Relaxed structures from a DFT study of N on O's site at the threading mixed (a+c) dislocation in ZnO (P63mc)

They can include metastable forms and reference structures, such as a clean host or a free molecule. Learned potentials proposed many of the starting structures, and made any amorphous part.

The defect in the dipole's cell (NO335Zn336, charge -1), relaxed in r2SCAN:
672
Lattice="19.4025 -19.5811 2.2742 19.1206 19.5811 -3.3933 0 0 10.4225" pbc="T T T"
O 21.897 9.299 -1.955
O 17.101 12.103 -2.018
O 23.551 12.127 -1.98
O 15.601 14.987 -1.984
O 20.345 12.105 -1.926
O 18.889 14.916 -1.83
O 22.129 14.928 -1.814
Zn 28.354 7.5 -1.746
Zn 13.815 10.286 -1.666
Zn 26.728 10.253 -1.598
O 17.661 17.721 -1.626
O 20.87 17.715 -1.607
Zn 15.412 7.352 -1.512
Zn 15.459 13.073 -1.481
Zn 26.892 4.736 -1.357
Zn 25.161 7.481 -1.416
Zn 17.022 10.21 -1.428
Zn 23.517 10.259 -1.378
Zn 25.18 13.059 -1.392
Zn 18.698 7.417 -1.308
Zn 21.958 7.453 -1.275
Zn 20.28 10.228 -1.325
Zn 18.71 13.019 -1.304
Zn 21.957 13.041 -1.277
Zn 17.24 15.828 -1.201
Zn 32.485 1.333 -1.06
Zn 28.896 2.092 -1.104
Zn 20.524 4.663 -1.103
Zn 23.749 4.675 -1.147
Zn 20.507 15.827 -1.129
Zn 35.7 0.923 -1.027
Zn 25.762 1.906 -0.93
Zn 19.267 18.624 -0.902
Zn 19.36 1.904 -0.818
Zn 22.564 1.899 -0.838
Zn 27.707 -0.845 -0.588
O 32.968 4.846 -0.634
Zn 21.334 -0.888 -0.487
Zn 24.534 -0.891 -0.53
O 8.448 1.938 -0.508
O 11.649 1.885 -0.523
Zn 34.585 3.752 -0.465
O 7.216 4.703 -0.282
O 31.709 -4.419 -0.17
Zn 26.587 -3.667 -0.182
Zn 13.007 0.558 -0.206
O 10.548 4.622 -0.119
O 9.027 7.474 -0.08
Zn 29.871 -3.56 -0.018
Zn 3.636 0.916 0.029
Zn 6.841 0.93 0.018
Zn 10.024 0.875 0.009
O 29.859 4.808 0.053
O 10.695 10.314 0.053
Zn 28.382 -6.435 0.152
Zn 17.036 -3.739 0.162
Zn 5.579 3.73 0.249
O 12.305 7.383 0.171
O 28.268 7.543 0.22
Zn 8.829 3.712 0.313
O 13.869 10.301 0.331
Zn 31.618 -6.326 0.449
Zn 31.59 4.052 0.388
O 13.954 4.403 0.359
Zn 7.361 6.539 0.44
O 26.662 10.3 0.371
Zn 12.123 3.571 0.523
O 15.472 7.359 0.488
O 15.51 13.103 0.51
O 33.864 -1.757 0.649
O 26.858 4.711 0.607
Zn 10.593 6.468 0.608
O 25.123 7.488 0.552
O 17.058 10.226 0.56
O 23.485 10.284 0.595
O 25.122 13.116 0.582
Zn 15.585 -6.575 0.701
O 12.342 -4.728 0.654
Zn 29.949 6.651 0.66
O 18.722 7.403 0.679
O 21.953 7.445 0.702
O 20.282 10.243 0.655
O 18.722 13.054 0.68
O 21.933 13.081 0.7
O 10.738 -7.483 0.818
Zn 33.323 -3.657 0.847
O 17.249 4.549 0.781
O 23.748 4.645 0.829
Zn 12.23 9.281 0.793
Zn 28.336 9.388 0.837
O 17.269 15.885 0.791
O 32.558 1.343 0.922
O 28.942 1.979 0.872
O 20.535 4.621 0.883
Zn 13.824 6.326 0.941
Zn 13.797 12.2 0.95
O 20.494 15.881 0.855
Zn 14.011 -9.347 0.958
O 35.738 1.004 0.962
Zn 14.046 -3.937 1.06
O 30.63 -0.614 1.099
O 22.584 1.845 1.146
O 25.784 1.852 1.053
Zn 26.784 6.594 1.096
Zn 15.399 9.265 1.071
Zn 25.127 9.35 1.143
O 19.243 18.686 1.076
O 7.586 -7.465 1.2
Zn 12.421 -6.595 1.237
O 9.293 -4.687 1.226
O 16.166 1.72 1.193
O 19.377 1.83 1.168
Zn 28.518 3.855 1.174
Zn 17.068 12.101 1.201
Zn 15.566 14.947 1.222
Zn 17.078 6.472 1.258
Zn 23.589 6.535 1.329
Zn 18.658 9.295 1.253
Zn 21.912 9.323 1.281
Zn 20.334 12.103 1.304
Zn 23.564 12.13 1.259
Zn 10.811 -9.341 1.417
O 27.715 -0.925 1.381
Zn 35.501 -0.913 1.381
Zn 15.582 3.626 1.364
Zn 20.352 6.522 1.379
Zn 18.868 14.89 1.394
Zn 22.115 14.907 1.419
O 6.194 -4.636 1.482
O 11.33 -1.95 1.53
O 21.35 -0.962 1.497
O 24.556 -0.96 1.45
Zn 32.509 -0.631 1.486
Zn 25.382 3.736 1.47
O 34.527 3.876 1.499
O 14.928 -1.368 1.57
O 18.127 -1.019 1.569
Zn 18.905 3.726 1.558
Zn 22.171 3.734 1.579
Zn 17.637 17.669 1.602
Zn 20.845 17.679 1.62
Zn 9.246 -6.575 1.72
O 8.163 -1.824 1.669
O 12.965 0.586 1.749
Zn 27.462 1.002 1.74
Zn 30.676 1.471 1.666
Zn 10.943 -3.84 1.778
O 23.363 -3.753 1.782
O 26.633 -3.75 1.809
O 4.959 -1.834 1.758
Zn 24.221 0.949 1.845
Zn 34.187 1.966 1.761
O 20.143 -3.755 1.871
Zn 17.826 0.907 1.935
Zn 21.003 0.946 1.898
O 20.134 -14.891 2.037
O 23.351 -14.885 1.963
O 21.91 -6.543 2.042
O 25.152 -6.536 2.008
O 29.977 -3.681 1.979
O 3.66 0.961 2.012
O 6.869 0.982 1.998
O 10.042 0.951 1.981
O 21.9 -12.115 2.122
O 25.146 -12.098 2.09
O 23.571 -9.325 2.109
O 26.834 -9.301 2.146
O 28.424 -6.476 2.138
O 16.972 -3.875 2.123
Zn 7.817 -3.715 2.102
Zn 29.409 -1.726 2.09
Zn 14.85 0.636 2.118
O 16.985 -14.826 2.244
O 20.346 -9.337 2.224
O 18.702 -6.581 2.242
Zn 4.62 -3.722 2.237
Zn 22.978 -1.849 2.207
Zn 26.189 -1.834 2.185
O 31.403 3.661 2.223
O 5.603 3.778 2.234
Zn 19.82 -18.688 2.333
O 18.697 -12.088 2.301
Zn 19.777 -1.854 2.28
O 8.872 3.778 2.304
Zn 16.591 -1.966 2.387
Zn 13.053 -1.461 2.353
Zn 9.824 -0.975 2.357
Zn 6.58 -0.922 2.437
O 7.383 6.576 2.423
Zn 21.757 -15.883 2.547
O 17.129 -9.312 2.502
O 31.682 -6.339 2.453
Zn 21.78 -4.64 2.533
Zn 25.004 -4.621 2.493
Zn 3.355 -0.936 2.479
O 12.205 3.673 2.527
O 15.509 -12.04 2.637
Zn 28.302 -4.532 2.61
Zn 33.056 4.641 2.6
O 10.635 6.501 2.596
O 29.874 6.499 2.623
Zn 18.572 -15.905 2.662
Zn 23.532 -13.059 2.685
Zn 25.203 -10.233 2.74
Zn 23.545 -7.439 2.683
Zn 26.785 -7.399 2.716
O 15.493 -6.535 2.666
Zn 18.64 -4.684 2.722
Zn 11.726 1.739 2.696
Zn 2.052 1.852 2.732
Zn 5.267 1.881 2.709
Zn 8.482 1.872 2.723
Zn 20.321 -13.081 2.784
Zn 21.984 -10.266 2.784
Zn 28.439 -10.226 2.837
Zn 20.357 -7.467 2.808
O 12.274 9.278 2.789
O 28.266 9.305 2.802
O 13.925 -9.292 2.926
Zn 30.03 -7.353 2.906
O 13.847 -3.661 2.912
O 33.41 -3.59 2.855
Zn 7.229 4.674 2.943
O 13.879 6.322 2.945
Zn 17.149 -13.043 3.035
Zn 18.785 -10.255 2.98
Zn 31.583 -4.403 3.02
O 13.855 12.187 2.951
O 12.312 -12.03 3.128
Zn 17.173 -7.455 3.108
O 28.396 3.702 3.136
Zn 10.529 4.58 3.092
O 26.709 6.513 3.064
Zn 9.002 7.472 3.139
O 15.442 9.243 3.067
O 25.084 9.311 3.112
O 12.331 -6.5 3.205
Zn 15.509 -4.649 3.212
O 17.113 6.431 3.248
O 18.679 9.274 3.237
O 17.105 12.098 3.193
O 23.554 12.125 3.232
O 15.619 14.969 3.226
Zn 15.606 -10.222 3.336
Zn 30.129 4.651 3.323
O 23.546 6.48 3.304
O 21.9 9.298 3.257
Zn 10.652 10.328 3.269
O 20.346 12.106 3.285
O 10.728 -9.27 3.384
O 35.479 -0.854 3.356
O 32.454 -0.596 3.443
O 15.645 3.548 3.371
O 25.305 3.651 3.445
O 20.347 6.477 3.359
Zn 12.24 7.375 3.379
O 18.89 14.921 3.383
O 22.13 14.928 3.398
Zn 14.014 -12.938 3.503
O 18.909 3.659 3.549
Zn 13.841 4.402 3.54
Zn 28.386 7.459 3.46
Zn 13.814 10.287 3.544
Zn 14.008 -7.456 3.573
O 30.542 1.25 3.602
O 22.132 3.663 3.561
Zn 26.741 10.237 3.613
O 17.658 17.736 3.588
O 20.868 17.719 3.603
O 9.161 -6.497 3.688
O 10.803 -3.7 3.743
O 27.335 0.882 3.726
O 34.199 2.086 3.73
Zn 15.413 7.352 3.699
Zn 15.462 13.061 3.735
Zn 12.41 -10.201 3.784
Zn 33.825 -1.853 3.832
O 24.132 0.86 3.826
Zn 26.918 4.724 3.847
Zn 25.173 7.474 3.796
Zn 17.024 10.207 3.784
Zn 23.522 10.256 3.833
Zn 25.185 13.053 3.819
Zn 12.511 -4.67 3.902
O 17.779 0.833 3.912
O 20.946 0.866 3.877
Zn 18.7 7.415 3.904
Zn 21.963 7.452 3.936
Zn 20.282 10.228 3.886
Zn 18.711 13.022 3.906
Zn 21.959 13.041 3.934
O 29.264 -1.923 4.041
Zn 17.215 4.603 3.99
Zn 17.243 15.839 4.012
Zn 10.839 -7.445 4.065
O 7.731 -3.633 4.074
O 14.77 0.582 4.078
Zn 32.468 1.288 4.136
Zn 28.885 2.052 4.14
Zn 20.526 4.662 4.109
Zn 23.757 4.673 4.065
Zn 20.509 15.829 4.083
O 4.571 -3.659 4.215
O 22.914 -1.925 4.184
O 26.114 -1.929 4.159
Zn 35.698 0.918 4.204
O 19.841 -18.635 4.317
O 19.716 -1.932 4.258
O 12.963 -1.321 4.316
O 9.734 -0.882 4.344
Zn 25.755 1.902 4.282
Zn 19.267 18.628 4.311
Zn 7.632 -7.455 4.449
O 16.587 -2.097 4.364
O 6.512 -0.847 4.418
Zn 30.677 -0.604 4.404
Zn 16.151 1.855 4.403
Zn 19.358 1.903 4.393
Zn 22.561 1.897 4.374
O 21.768 -15.834 4.527
Zn 9.328 -4.717 4.474
O 21.713 -4.689 4.508
O 24.964 -4.672 4.476
O 3.311 -0.874 4.459
O 32.851 4.755 4.55
O 18.564 -15.837 4.64
O 28.302 -4.598 4.607
Zn 27.717 -0.854 4.64
O 23.535 -13.023 4.663
O 25.206 -10.219 4.72
O 23.518 -7.452 4.66
O 26.796 -7.415 4.702
Zn 6.192 -4.657 4.723
O 18.538 -4.75 4.689
Zn 21.333 -0.89 4.723
Zn 24.533 -0.892 4.68
O 2.012 1.907 4.711
O 5.229 1.936 4.689
O 8.448 1.939 4.703
O 11.649 1.885 4.689
Zn 34.539 3.762 4.749
O 20.302 -13.039 4.759
O 21.958 -10.249 4.758
O 28.47 -10.216 4.827
O 20.294 -7.482 4.777
Zn 11.25 -2.073 4.772
Zn 14.893 -1.296 4.803
Zn 18.112 -0.911 4.791
O 18.731 -10.245 4.949
O 30.086 -7.366 4.907
Zn 8.126 -1.876 4.899
O 7.214 4.702 4.929
O 17.1 -12.997 5.002
O 31.701 -4.413 5.049
Zn 23.345 -3.684 5.008
Zn 26.594 -3.664 5.024
Zn 4.931 -1.871 4.987
Zn 13.008 0.559 5.006
Zn 18.248 -17.736 5.077
O 17.077 -7.502 5.074
Zn 20.145 -3.676 5.104
O 10.548 4.622 5.092
O 9.027 7.472 5.131
Zn 23.384 -14.916 5.196
Zn 25.14 -6.481 5.238
O 15.35 -4.77 5.166
Zn 29.878 -3.494 5.224
Zn 3.635 0.917 5.242
Zn 6.84 0.931 5.23
Zn 10.024 0.876 5.221
Zn 20.187 -14.933 5.277
Zn 25.152 -12.098 5.319
O 15.515 -10.261 5.301
Zn 23.581 -9.297 5.342
Zn 21.92 -6.49 5.278
O 29.984 4.682 5.28
O 10.695 10.309 5.265
Zn 21.933 -12.12 5.36
Zn 26.818 -9.274 5.37
Zn 28.388 -6.421 5.358
Zn 17.033 -3.744 5.375
O 12.305 7.381 5.382
O 28.298 7.5 5.422
Zn 17.06 -14.896 5.489
O 13.901 -13.034 5.461
Zn 18.757 -12.113 5.543
Zn 20.382 -9.317 5.465
O 13.897 -7.515 5.537
Zn 18.739 -6.534 5.487
Zn 5.576 3.731 5.46
Zn 8.828 3.713 5.525
O 13.871 10.298 5.54
O 13.954 4.403 5.571
O 26.675 10.283 5.581
O 12.319 -10.267 5.749
Zn 17.188 -9.341 5.749
Zn 31.612 -6.323 5.661
Zn 12.123 3.571 5.735
Zn 31.626 3.701 5.748
Zn 7.359 6.539 5.651
O 15.473 7.358 5.699
O 15.508 13.108 5.725
O 33.901 -1.777 5.835
O 26.885 4.7 5.813
Zn 10.593 6.467 5.819
Zn 29.973 6.549 5.836
O 25.136 7.48 5.764
O 17.058 10.228 5.772
O 23.49 10.281 5.806
O 25.127 13.108 5.792
Zn 15.582 -12.129 5.898
Zn 15.582 -6.584 5.914
O 12.338 -4.738 5.864
O 18.724 7.403 5.89
O 21.958 7.444 5.913
O 20.285 10.241 5.866
O 18.723 13.053 5.89
O 21.935 13.079 5.911
O 10.74 -7.5 6.029
Zn 33.344 -3.69 6.028
O 32.369 1.844 6.008
O 17.25 4.549 5.992
O 23.758 4.643 6.04
Zn 12.231 9.279 6.004
Zn 28.346 9.348 6.037
O 17.266 15.883 6.003
O 28.922 1.945 6.11
O 20.539 4.621 6.095
O 20.494 15.88 6.066
Zn 14.004 -9.361 6.17
O 35.661 1.036 6.2
Zn 13.825 6.326 6.152
Zn 13.799 12.195 6.162
Zn 14.044 -3.95 6.271
N 30.655 -0.698 6.317
O 25.769 1.847 6.264
Zn 26.798 6.583 6.305
Zn 15.401 9.264 6.282
O 19.25 18.686 6.289
Zn 12.424 -12.119 6.38
O 7.591 -7.478 6.414
Zn 12.42 -6.604 6.45
O 9.294 -4.694 6.437
O 16.164 1.72 6.405
O 19.373 1.83 6.379
O 22.577 1.844 6.357
Zn 28.545 3.827 6.367
Zn 25.133 9.344 6.352
Zn 17.067 12.104 6.413
Zn 15.555 14.955 6.435
Zn 17.08 6.472 6.469
Zn 23.596 6.533 6.538
Zn 18.66 9.296 6.464
Zn 21.915 9.322 6.491
Zn 20.335 12.102 6.515
Zn 23.566 12.126 6.469
Zn 10.821 -9.358 6.633
O 27.677 -0.953 6.61
Zn 35.493 -0.895 6.592
Zn 15.583 3.627 6.575
Zn 20.355 6.522 6.589
Zn 18.867 14.888 6.604
Zn 22.116 14.905 6.63
O 6.196 -4.64 6.694
O 11.33 -1.954 6.742
O 21.34 -0.963 6.707
O 24.536 -0.964 6.661
Zn 25.399 3.737 6.678
O 34.518 3.937 6.714
O 14.927 -1.367 6.782
O 18.123 -1.019 6.779
Zn 32.412 -1.029 6.797
Zn 18.907 3.727 6.77
Zn 22.177 3.735 6.789
Zn 17.649 17.665 6.812
Zn 20.85 17.677 6.833
Zn 9.251 -6.583 6.931
O 8.163 -1.827 6.88
Zn 30.614 1.191 6.874
Zn 34.084 2.02 6.942
Zn 10.944 -3.844 6.99
O 23.354 -3.757 6.993
O 26.615 -3.771 7.017
O 4.959 -1.835 6.969
O 12.963 0.585 6.961
Zn 27.432 0.975 6.951
O 18.209 -17.672 7.057
O 20.136 -3.758 7.082
Zn 17.823 0.907 7.146
Zn 20.997 0.945 7.109
Zn 24.209 0.946 7.059
O 20.123 -14.893 7.25
O 23.346 -14.887 7.174
O 25.144 -6.547 7.219
O 29.95 -3.732 7.225
O 10.04 0.95 7.193
O 3.651 0.962 7.224
O 6.865 0.982 7.21
O 21.893 -12.118 7.333
O 25.142 -12.103 7.3
O 23.566 -9.331 7.319
O 21.903 -6.548 7.253
O 28.415 -6.505 7.344
O 16.966 -3.878 7.335
Zn 7.819 -3.718 7.313
Zn 29.413 -1.741 7.328
Zn 14.848 0.636 7.329
O 20.337 -9.343 7.435
O 26.829 -9.313 7.355
Zn 4.623 -3.724 7.449
Zn 22.963 -1.855 7.418
Zn 26.155 -1.859 7.395
O 5.602 3.776 7.445
Zn 19.82 -18.69 7.548
O 16.958 -14.833 7.455
O 18.682 -12.095 7.511
O 18.693 -6.588 7.454
Zn 19.77 -1.857 7.492
O 8.871 3.777 7.515
Zn 16.588 -1.969 7.598
Zn 13.054 -1.466 7.564
Zn 9.825 -0.977 7.568
Zn 6.581 -0.923 7.649
O 7.384 6.574 7.634
O 17.111 -9.328 7.716
O 31.685 -6.35 7.664
Zn 21.772 -4.646 7.744
Zn 24.988 -4.635 7.705
Zn 3.355 -0.937 7.691
O 12.205 3.672 7.738
O 31.417 3.828 7.663
Zn 21.75 -15.881 7.758
Zn 28.273 -4.567 7.812
Zn 33.068 4.752 7.813
O 10.635 6.5 7.807
O 29.839 6.587 7.805
Zn 18.554 -15.903 7.872
Zn 23.527 -13.061 7.896
O 15.47 -12.08 7.862
Zn 23.537 -7.446 7.895
Zn 26.775 -7.414 7.927
O 15.486 -6.541 7.878
Zn 18.634 -4.69 7.932
Zn 11.725 1.738 7.907
Zn 2.038 1.853 7.941
Zn 5.262 1.88 7.919
Zn 8.48 1.871 7.934
Zn 20.311 -13.081 7.994
Zn 21.977 -10.27 7.995
Zn 25.197 -10.239 7.951
Zn 28.438 -10.228 8.048
Zn 20.35 -7.472 8.019
O 33.403 -3.571 8.047
O 12.275 9.277 8
O 28.253 9.335 8.005
O 13.911 -9.303 8.134
Zn 30.029 -7.356 8.117
O 13.843 -3.664 8.12
Zn 17.134 -13.051 8.25
Zn 18.775 -10.261 8.19
Zn 31.582 -4.412 8.222
Zn 7.228 4.673 8.154
O 13.879 6.321 8.156
O 13.857 12.185 8.163
O 12.302 -12.045 8.337
Zn 17.163 -7.468 8.317
O 28.355 3.715 8.332
Zn 10.528 4.579 8.303
O 26.698 6.522 8.276
Zn 9.003 7.47 8.35
O 15.442 9.243 8.278
O 25.079 9.316 8.322
O 12.328 -6.505 8.417
Zn 15.505 -4.655 8.425
O 18.676 9.276 8.448
Zn 15.583 -10.253 8.54
Zn 30.018 4.763 8.514
O 17.112 6.431 8.459
O 23.54 6.48 8.513
Zn 10.653 10.327 8.478
O 10.729 -9.282 8.597
O 35.492 -0.856 8.566
O 15.645 3.548 8.583
O 20.344 6.478 8.57
Zn 12.24 7.374 8.59
Zn 13.962 -13.041 8.687
O 32.486 -0.6 8.723
O 25.292 3.649 8.653
Zn 14.002 -7.469 8.784
O 18.908 3.659 8.76
O 22.127 3.662 8.771
Zn 13.84 4.402 8.751
O 9.161 -6.503 8.897
O 27.352 0.894 8.941
O 30.581 1.281 8.87
O 34.195 2.102 8.924
Zn 12.406 -10.226 9.003
O 10.803 -3.703 8.954
O 24.139 0.861 9.041
Zn 12.509 -4.676 9.114
Zn 33.868 -1.86 9.088
O 17.781 0.835 9.123
O 20.949 0.868 9.089
Zn 17.214 4.604 9.201
Zn 10.837 -7.456 9.276
O 7.731 -3.636 9.285
O 29.295 -1.919 9.322
O 14.769 0.584 9.29
O 4.573 -3.663 9.426
O 22.916 -1.924 9.397
O 26.117 -1.931 9.373
O 19.815 -18.627 9.533
O 19.718 -1.928 9.47
O 12.964 -1.322 9.528
O 16.589 -2.093 9.574
O 9.735 -0.884 9.555
O 6.514 -0.849 9.629
Zn 30.677 -0.589 9.574
Zn 16.152 1.856 9.614
O 21.765 -15.835 9.738
Zn 7.637 -7.47 9.656
Zn 9.328 -4.722 9.685
O 21.713 -4.688 9.719
O 24.96 -4.674 9.689
O 3.314 -0.876 9.67
O 18.56 -15.831 9.848
O 28.281 -4.617 9.811
O 23.536 -13.025 9.874
O 25.205 -10.222 9.932
O 23.517 -7.453 9.872
O 26.791 -7.422 9.915
Zn 6.194 -4.663 9.933
O 18.542 -4.744 9.899
O 2.015 1.907 9.92
O 5.23 1.935 9.899
O 20.306 -13.039 9.968
O 21.961 -10.249 9.969
O 28.47 -10.217 10.038
O 20.297 -7.479 9.988
Zn 11.251 -2.076 9.983
Zn 14.895 -1.293 10.013
Zn 18.113 -0.908 10.002
O 30.085 -7.366 10.12
Zn 8.127 -1.879 10.11
O 17.114 -12.98 10.214
O 18.738 -10.237 10.158
Zn 23.344 -3.683 10.221
Zn 4.934 -1.874 10.199
Zn 18.211 -17.726 10.281
O 17.084 -7.487 10.283
Zn 20.148 -3.672 10.315
Zn 23.382 -14.918 10.406
O 15.351 -4.761 10.378
Zn 20.184 -14.932 10.487
Zn 25.152 -12.101 10.531
O 15.526 -10.227 10.505
Zn 21.922 -6.488 10.49
Zn 25.139 -6.483 10.45
Zn 21.936 -12.12 10.571
Zn 23.583 -9.298 10.554
Zn 26.816 -9.28 10.583
Zn 17.065 -14.879 10.699
O 13.911 -12.951 10.654
Zn 20.389 -9.312 10.676
O 13.9 -7.501 10.748
Zn 18.745 -6.526 10.697
Zn 18.77 -12.103 10.756
O 12.32 -10.236 10.968
Zn 17.2 -9.325 10.957
Zn 15.6 -12.091 11.091
Zn 12.411 -12.093 11.581
O 18.213 -17.667 12.259
